Calculated properties

Co2CuAl3 (space group C2/m) / PBE / net moment: 0.18 μB per atom
W-Co compound WCo7 (space group Pmm2) / r²SCAN / net moment: 1.38 μB per atom
WV3Se4Te4 (space group P3m1) / HSE06 / net moment: 0.26 μB per atom
Ca3TiCAs2 (space group P-6m2) / r²SCAN / net moment: 0.00 μB per atom